Calculated properties

formula  case  theory  remark  log10 of the unblocked reaction probability per gas-surface encounter at 300 °C (no blocking by the layer)
*CH3CH2OH → *CH2CH2OH + *H on Mo(110) predosed with bromine to 5.3 atoms nm⁻²  slab cell with a surface area of 1.12 nm²  harmonic transition-state theory on rev-vdW-DF2  this method missed its lab check on clean surfaces' barriers; any barrier to entering the layer is left out  -6.2
reaction Ru(C6H6)(chd)* → Ru(cyclo[CCHCHCHCHCH])(chd)* + H* on Ru(0001) precovered with 2.5 CN per nm²  1.59 nm² cell, chd: 1,3-cyclohexadiene  harmonic transition-state theory on r²SCAN+rVV10//rev-vdW-DF2  the same calculation in rev-vdW-DF2 missed its lab check on clean surfaces' barriers; any barrier to entering the layer is left out  0.0
*N2H4 → *NH2NH + *H on Rh(111) predosed with chlorine to 4.0 atoms nm⁻²  slab cell with a surface area of 1.01 nm²  harmonic transition-state theory on optB88-vdW//rev-vdW-DF2  the same calculation in rev-vdW-DF2 missed its lab check on clean surfaces' barriers; any barrier to entering the layer is left out  0.0